Formula	Space group	Case	Theory	Remark	Result
BaSc2O2	I4/mmm, no. 139	-	DFT (LDA)	-	electronic DOS in a window of about ±0.2 eV centered on the Fermi energy 0.617 states/eV per atom
delafossite CuInO2	-	+3.6% shear, axes [0001] and [1-100]	WC	-	calculated minimum direct band gap 0.598 eV
MgHfIrGa	F-43m, no. 216	-	DFT (LDA)	-	formation energy from the elements -0.60 eV/atom
CdSnSe2	P4/mmm, no. 123	-	PET-OMAD-S (machine-learned potential)	-	bulk modulus 61 GPa
AsSb3Se3Te3	Pm	-	r2SCAN+rVV10	-	wavenumber of the lowest-lying optical phonon at the Brillouin zone centre (negative if imaginary) 34.73 cm^-1
Ta2VN3	P-62c	-	DFT (r2SCAN)	-	electronic DOS in a window of about ±0.4 eV centered on the Fermi energy 0.219 states/eV per atom
Cu2SnTe3	Imm2, no. 44	at 3 gigapascals	MN15-L	-	electronic DOS in a window of about ±0.2 eV centered on the Fermi energy 0.052 states/eV per atom
ScAgCuCd	F-43m, no. 216	-	hybrid DFT (HSE06)	-	formation energy from the elements -0.22 eV/atom
ordered Mg0.4Zn0.6S0.2Se0.8	R3m, no. 160	-	DFT (PBEsol)	-	wavenumber of the lowest-lying optical phonon at the Brillouin zone centre (negative if imaginary) 34.01 cm^-1; average high-frequency dielectric constant 6.044; direction-averaged n(0) 2.458; extraordinary minus ordinary refractive index -0.052
TaHfInC	P-6m2, no. 187	-	MS0	-	formation energy from the elements -0.57 eV/atom
ScGaAlN3	P3m1	+1% uniaxial strain along [1-100], other dimensions held	DFT (r2SCAN)	-	strain energy 1.372 meV per atom; uniaxial stress σ (positive in tension) 4.755 GPa
AgAuO2	Pmmm, no. 47	-	DFT (PBEsol)	without LO-TO splitting	ω_max(Γ) 553 cm^-1